* tetragonal La₂Cu₄AgAl₃ (P-4m2): DFT-r2SCAN nearest-neighbour Cu–Al distance 2.45 angstrom, nearest-neighbour Cu–Ag distance 2.57 angstrom, nearest-neighbour La–Cu distance 3.27 angstrom
* Sc4Mo2Ge3C3 (C2/c): DFT-r2SCAN nearest-neighbour Mo–C distance 2.07 angstrom, nearest-neighbour Sc–C distance 2.27 angstrom, shortest Ge–Ge distance 2.66 angstrom
* rhombohedral La₂Co₂Zn₁₅ (R-3m): DFT-r2SCAN shortest Co–Co distance 2.43 angstrom, shortest Zn–Zn distance 2.49 angstrom, nearest-neighbour La–Co distance 3.18 angstrom
* BaCrO4 (I41/a): DFT-r2SCAN nearest-neighbour Cr–O distance 1.64 angstrom, nearest-neighbour Ba–O distance 2.77 angstrom
* hexagonal RbU(SO₄)₂ (P6₃/mmc): r²SCAN+U nearest-neighbour S–O distance 1.48 angstrom, nearest-neighbour U–O distance 2.50 angstrom, nearest-neighbour Rb–O distance 3.15 angstrom
* monoclinic Na₄SnGe₂S₆ (C2): DFT-r2SCAN nearest-neighbour Ge–S distance 2.21 angstrom, nearest-neighbour Sn–S distance 2.73 angstrom, nearest-neighbour Na–S distance 2.86 angstrom
* Y11Ag4In9 (Cmmm): DFT-r2SCAN nearest-neighbour Y–Ag distance 2.96 angstrom, nearest-neighbour Ag–In distance 3.10 angstrom, nearest-neighbour Y–In distance 3.23 angstrom
* RbKMoSe4 (P21/m): r²SCAN+rVV10 nearest-neighbour Mo–Se distance 2.31 angstrom, nearest-neighbour K–Se distance 3.30 angstrom, nearest-neighbour Rb–Se distance 3.49 angstrom